DFT results

According to DFT-PBEsol, the band of the umbrella of CH3 bonded to C (mixed with the bend of CH bonded to two C and O; 5 modes per cell) at the reacting site after the step O-SiMe3* + [AlMe2(OiPr)]2 → O-Al2Me3(OiPr)2* + SiMe4 (earlier: SiMe3(NMe2) binds at O-H and loses NMe2 as HNMe2) on hydroxylated α-cristobalite SiO2(101) (single silanols, 4.9 OH/nm²) (1.6 nm² cell) (remark: not checked against measurements; the product may have lower forms) has an absolute IR intensity A per cell (E-field perpendicular to the surface) of 21 km/mol.